{"compound": "Mg2ZrRh", "space_group": "P4mm", "system": "neutral Mg vacancy (12-fold site), 32-atom cell, from the pure elements", "method": "PET-OMat-S (machine-learned potential)", "formation energy [eV]": 1.2}
{"compound": "Sr3SSe2", "space_group": "P-3m1, no. 164", "system": "neutral selenium antisite on the sulfur site, 24-atom host supercell, chemical potentials taken from the elemental phases", "method": "DFT-PBEsol", "formation energy [eV]": 0.3}
{"compound": "Zn4S3Se", "space_group": "Cm", "system": "neutral Se vacancy (site 1 of 2), 32-atom cell, from the pure elements", "method": "r2SCAN+D3(BJ)-ATM", "remark": "doubtful: it includes the strain energy of another functional's geometry", "formation energy [eV]": 4.0}
{"compound": "ZrSn4S7Se3", "space_group": "P3m1", "system": "neutral Se-on-Sn antisite (site 1 of 4), 45-atom cell, from the pure elements", "method": "DFT (LDA)", "remark": "doubtful: it includes the strain energy of another functional's geometry", "formation energy [eV]": 1.9}
{"compound": "Ta4Nb2C3", "space_group": "P31m, no. 157", "system": "neutral vacant niobium site, 27-atom host supercell, chemical potentials taken from the elemental phases", "method": "r2SCAN+SOC", "remark": "doubtful: it includes the strain energy of another functional's geometry", "formation energy [eV]": 5.1}
{"compound": "Mg3Pd2Ag3", "space_group": "P-62m, no. 189", "system": "neutral hydrogen interstitial defect, 24-atom host supercell, chemical potentials taken from the elemental phases", "method": "r2SCAN+rVV10", "formation energy [eV]": 0.2}
{"compound": "Hf5Sn4", "space_group": "P6_3/mcm, no. 193", "system": "neutral vacant tin site (8-fold site), 36-atom host supercell, Hf-rich regime", "method": "hybrid DFT (HSE06)", "remark": "doubtful: it includes the strain energy of another functional's geometry", "formation energy [eV]": -0.2}
{"compound": "Mg2Au4Sn", "space_group": "C2/m, no. 12", "system": "neutral vacant tin site, 42-atom host supercell, chemical potentials taken from the elemental phases", "method": "hybrid DFT (HSE06)", "remark": "doubtful: it includes the strain energy of another functional's geometry", "formation energy [eV]": 0.4}